Within PBEsol+DMFT, substitutional mercury on the aluminum site in FeCoAl₂ (space group P4/mmm, #123) (+2.25% equibiaxial strain parallel to (001), Hg doping level 12.5%) is found to have a largest lasting moment of a d shell in the paramagnet of 0.680 μB and a largest instantaneous moment of a d shell of 1.772 μB.

The (100) surface of WRu3 (space group I4/mmm) (3.8 Å film) was studied in PBEsol+DMFT, where its largest lasting moment of a d shell in the paramagnet equals 0.238 μB, its largest instantaneous moment of a d shell equals 1.585 μB and its mass enhancement of the quasiparticles equals 1.242.

Al substituting for Mn in MnF2 (space group Pbcn) (1 in 8) was studied in PBEsol+DMFT, where its largest lasting moment of a d shell in the paramagnet equals 4.929 μB and its largest instantaneous moment of a d shell equals 4.936 μB.

CsCuBr3 (space group I4/mmm) was studied in PBEsol+DMFT, where its largest lasting moment of a d shell in the paramagnet equals 0.012 μB and its largest instantaneous moment of a d shell equals 0.443 μB.

Within PBEsol+DMFT, a 2D sheet of NbCrS₅ (space group P2₁/m, #11) (N = 2 layers) is found to have a largest lasting moment of a d shell in the paramagnet of 2.869 μB and a largest instantaneous moment of a d shell of 3.154 μB.

Ti₂CuAl₃ (space group P6₃/mmc, #194) was studied in PBEsol+DMFT, where its largest lasting moment of a d shell in the paramagnet equals 0.386 μB, its largest instantaneous moment of a d shell equals 1.686 μB and its mass enhancement of the quasiparticles equals 1.308.

A 2D sheet of NiNb₂S₆ (space group C2/m, #12) (1 layer thick) was studied in PBEsol+DMFT, where its largest lasting moment of a d shell in the paramagnet equals 0.036 μB, its largest instantaneous moment of a d shell equals 1.648 μB and its mass enhancement of the quasiparticles equals 1.081.

B19 TiPt(110) surface (space group Pmma, #51) (d_slab = 4.7 Å) was studied in PBEsol+DMFT, where its largest lasting moment of a d shell in the paramagnet equals 0.169 μB, its largest instantaneous moment of a d shell equals 1.594 μB and its mass enhancement of the quasiparticles equals 1.161.